{"compound": "anatase TiO2 with 1 V for Ti and 1 N for O in 8 formula units", "system": "lowest arrangement found, stress-free, space group Cm, the ideal anatase cell's axes a ≤ b", "method": "PBEsol", "remark": "the same calculation in PBEsol on the r2SCAN+rVV10 structure missed its lab check", "electronic dielectric constant along a": 7.20, "high-frequency dielectric constant along b": 7.01, "c-axis electronic dielectric constant": 6.60}
{"compound": "cyclo[CH2CH2CH2CH2CH2CH]* + * → cyclo[CH2CH2CH2CH2CHCH]* + H* over Mo(110)", "method": "harmonic transition-state theory on rev-vdW-DF2", "remark": "this method missed its lab check on barriers", "log10 of the rate constant of the forward reaction in s⁻¹ at 200 °C": 11.9, "log10 of the rate constant of the forward reaction in s⁻¹ at 300 °C": 12.0, "log10 of the rate constant of the forward reaction in s⁻¹ at 400 °C": 12.1, "log10 of the site-normalized backward rate constant in s⁻¹ at unit coverages, 300 °C": 4.4}
{"compound": "clean TiN (100) facet", "system": "pivalic acid adsorbed, 1.16 nm² cell, gas at 10 Pa", "method": "transition-state theory on r2SCAN+rVV10", "remark": "not checked against measurements", "log10 θ_mol,eq (fractional, non-reactive) at 250 °C": -0.9}
{"compound": "SiO2/4H-SiC stack with (0001) and (000-1) interfaces (model 3)", "system": "Si atom (bonded to 4 O at 1.61 to 1.62 Å; 5.6 Å into the amorphous SiO2 from the interface at the C face (000-1) of 4H-SiC) in a stack", "method": "HSE06 ΔSCF", "remark": "atoms' shifts narrowly missed their lab check; one small model of the interface; the frozen core made Si's shifts 12% too large in test molecules; includes this model's interface dipole", "ΔE_B(Si 2p) referenced to the average line position inside the 4H-SiC layer [eV]": 3.01}